First-principles data

| Compound | Space group | Theory | Result |
|---|---|---|---|
| LaPtCuIn2 | P4/nmm | DFT-r2SCAN | occupation n_5d per La atom 2.0; La 5d-band center vs. EF (occupied states) -2.23 eV; occupation n_4f per La atom 0.2; La 4f-band center vs. EF (occupied states) -1.58 eV; occupation n_5d per Pt atom 9.0; Pt 5d-band center vs. EF (occupied states) -3.19 eV |
| Mg2Ag7ZnSb2 | Cmmm | DFT-r2SCAN | occupation n_4d per Ag atom 9.9; Ag 4d-band center vs. EF (occupied states) -4.91 eV; occupation n_3d per Zn atom 10; Zn 3d-band center vs. EF (occupied states) -7.57 eV; occupation n_5s per Sb atom 1.8; Sb 5s-band center vs. EF (occupied states) -9.41 eV |
| Ga5Rh6Fe | Cmmm, No. 65 | DFT-r2SCAN | occupation n_4p per Ga atom 2.1; Ga 4p-band center vs. EF (occupied states) -4.79 eV |
| HfMgF6 | Fm-3m, No. 225 | DFT-r2SCAN | occupation n_5d per Hf atom 1.4; occupied Hf 5d band center relative to the valence band maximum -2.26 eV; occupation n_2p per F atom 5.6; occupied F 2p band center relative to the valence band maximum -1.33 eV |
| Mn2SrCsI8 | P-3, No. 147 | r2SCAN+U+rVV10 | occupation n_5p per Cs atom 6.0; Cs 5p-band center vs. EF (occupied states) -7.59 eV; occupation n_3d per Mn atom 5.3; Mn 3d-band center vs. EF (occupied states) -3.63 eV; occupation n_5p per I atom 5.5; I 5p-band center vs. EF (occupied states) -1.41 eV |
| PtAgBa2O6 | I4/m, No. 87 | DFT-r2SCAN | occupation n_2p per O atom 5.0; O 2p-band center vs. EF (occupied states) -2.64 eV |
| C14H14N4O7 | P21 | r2SCAN+rVV10 | occupation n_2p per N atom 2.7; occupied N 2p band center relative to the valence band maximum -6.59 eV |
| C16H16O4S | P-1, No. 2 | r2SCAN+rVV10 | occupation n_2p per C atom 2.9; occupied C 2p band center relative to the valence band maximum -4.27 eV; occupation n_1s per H atom 0.7; occupied H 1s band center relative to the valence band maximum -5.08 eV; occupation n_2p per O atom 4.7; occupied O 2p band center relative to the valence band maximum -3.46 eV |
| Cu2Mn3TiP6O24 | P1, No. 1 | r2SCAN+U | occupation n_3d per Cu atom 9.2; occupied Cu 3d band center relative to the valence band maximum -4.07 eV; occupation n_3d per Mn atom 4.8; occupied Mn 3d band center relative to the valence band maximum -3.94 eV; occupation n_3d per Ti atom 1.9; occupied Ti 3d band center relative to the valence band maximum -4.63 eV |
| TiZr2Pb3O9 | P3m1, No. 156 | DFT-r2SCAN | occupation n_6s per Pb atom 1.8; occupied Pb 6s band center relative to the valence band maximum -5.48 eV; occupation n_6p per Pb atom 0.9; occupied Pb 6p band center relative to the valence band maximum -2.92 eV; occupation n_4d per Zr atom 1.8; occupied Zr 4d band center relative to the valence band maximum -3.31 eV |
| Ti4La3O12 | Amm2, No. 38 | r2SCAN+U | occupation n_5d per La atom 1.1; La 5d-band center vs. EF (occupied states) -5.84 eV; occupation n_4f per La atom 0.2; La 4f-band center vs. EF (occupied states) -4.73 eV; occupation n_3d per Ti atom 1.9; Ti 3d-band center vs. EF (occupied states) -5.92 eV |
| Al8Au4LaSi | I4/mmm, No. 139 | DFT-r2SCAN | occupation n_5d per La atom 2.3; La 5d-band center vs. EF (occupied states) -2.79 eV; occupation n_4f per La atom 0.2; La 4f-band center vs. EF (occupied states) -1.95 eV; occupation n_5d per Au atom 9.5; Au 5d-band center vs. EF (occupied states) -6.29 eV |
| GaPd14Rh | Amm2, No. 38 | DFT-r2SCAN | occupation n_4p per Ga atom 2.0; Ga 4p-band center vs. EF (occupied states) -3.91 eV |
| Ga2InSc5 | I4/mcm, No. 140 | DFT-r2SCAN | occupation n_4s per Ga atom 1.2; Ga 4s-band center vs. EF (occupied states) -6.49 eV; occupation n_4p per Ga atom 2.8; Ga 4p-band center vs. EF (occupied states) -1.97 eV |
| MoGdO4F | P21/c, No. 14 | DFT-r2SCAN | occupation n_2p per O atom 4.7; occupied O 2p band center relative to the valence band maximum -1.85 eV; occupation n_2p per F atom 5.6; occupied F 2p band center relative to the valence band maximum -2.26 eV |
| K3In4Br8 | C2/m | r2SCAN+rVV10 | occupation n_3p per K atom 6.0; occupied K 3p band center relative to the valence band maximum -13.98 eV; occupation n_5s per In atom 1.8; occupied In 5s band center relative to the valence band maximum -3.46 eV; occupation n_5p per In atom 0.9; occupation n_4p per Br atom 5.5 |
| CoZnAs2O7 | P21/c, No. 14 | r2SCAN+U | occupation n_3d per Zn atom 9.9; occupied Zn 3d band center relative to the valence band maximum -4.47 eV; occupation n_3d per Co atom 7.2; occupied Co 3d band center relative to the valence band maximum -2.33 eV; occupation n_4s per As atom 0.5; occupied As 4s band center relative to the valence band maximum -9.59 eV |
| Pt2PdRh8 | C2/m, No. 12 | DFT-r2SCAN | occupation n_4d per Rh atom 8.2; Rh 4d-band center vs. EF (occupied states) -2.98 eV; occupation n_4d per Pd atom 9.1; Pd 4d-band center vs. EF (occupied states) -3.52 eV; occupation n_5d per Pt atom 8.8; Pt 5d-band center vs. EF (occupied states) -3.97 eV |
| GaPt2Ge | Pmmn, No. 59 | DFT-r2SCAN | occupation n_4s per Ge atom 1.5; Ge 4s-band center vs. EF (occupied states) -9.20 eV; occupation n_4p per Ge atom 2.6; Ge 4p-band center vs. EF (occupied states) -4.42 eV |
| Sn3InSe4 | P4/mmm, No. 123 | r2SCAN+rVV10 | occupation n_5s per In atom 1.5; In 5s-band center vs. EF (occupied states) -4.48 eV; occupation n_5p per In atom 1.4; occupation n_5s per Sn atom 1.9; Sn 5s-band center vs. EF (occupied states) -6.26 eV; occupation n_5p per Sn atom 1.8 |
| VZnCl4 | P2/m, No. 10 | r2SCAN+U+rVV10 | occupation n_3d per Zn atom 10; occupied Zn 3d band center relative to the valence band maximum -6.84 eV; occupation n_3d per V atom 3.6; occupied V 3d band center relative to the valence band maximum -0.88 eV; occupation n_3p per Cl atom 5.6; occupied Cl 3p band center relative to the valence band maximum -3.76 eV |
| AlBa3Ge3 | Imm2, No. 44 | DFT-r2SCAN | occupation n_4p per Ge atom 3.5; Ge 4p-band center vs. EF (occupied states) -2.38 eV |
| Rh4Zn2GaSi | P4/mmm | DFT-r2SCAN | occupation n_4d per Rh atom 8.6; Rh 4d-band center vs. EF (occupied states) -2.96 eV; occupation n_3d per Zn atom 10; Zn 3d-band center vs. EF (occupied states) -7.60 eV; occupation n_4s per Ga atom 1.2; Ga 4s-band center vs. EF (occupied states) -7.87 eV |
| Pb3ZrTi2O9 | Pmm2 | DFT-r2SCAN | occupation n_6s per Pb atom 1.8; occupied Pb 6s band center relative to the valence band maximum -5.65 eV; occupation n_6p per Pb atom 0.9; occupied Pb 6p band center relative to the valence band maximum -3.40 eV; occupation n_4d per Zr atom 1.8; occupied Zr 4d band center relative to the valence band maximum -3.59 eV |